Computed values

- solid Fe(C8H10O4)(CO)3 (C8H10O4 has SMILES C=C(C(=C)C(=O)OC)C(=O)OC), molecular solid, P21/c, 4 f.u. per primitive cell: rev-vdW-DF2 dens. 1.660 g/cm^3, lattice parameter (unique axis) 13.332 Å, Γ-point frequency of the lowest optical branch 22 cm-1
- polar Pca2₁ phase of ZrO<sub>2</sub> with 6.25 cat.% Y and 6.25 cat.% V, unstressed, disorder represented by a single Zr<sub>28</sub>Y<sub>2</sub>V<sub>2</sub>O<sub>64</sub> quasirandom cell: r²SCAN+rVV10 mass per unit volume 5.842 g/cm^3, effective frequency of the polar lattice vibrations 234 cm-1
- orthorhombic NiSi (space group Pnma, orthorhombic), Zn randomly substituted for Si, c = 12.0/100 per lattice site, or 24% relative to Si sites only: GGA-PBEsol (remark: a cell changed shape, which a film might not allow) mass per unit volume 6.66 g/cm^3, (V − V<sub>perfect</sub>)/V<sub>perfect</sub> at equal number of lattice sites (uncertainty ≥ 0.5 pp) 0.9 %
- wurtzite ZnS with 41.7% Mg on the cation sublattice, unstressed, disorder represented by a single Zn<sub>28</sub>Mg<sub>20</sub>S<sub>48</sub> quasirandom cell: r²SCAN+rVV10 mass per unit volume 3.231 g/cm^3, effective polar phonon frequency perpendicular to the c axis 305 cm-1, effective polar phonon frequency (∥ c) 299 cm-1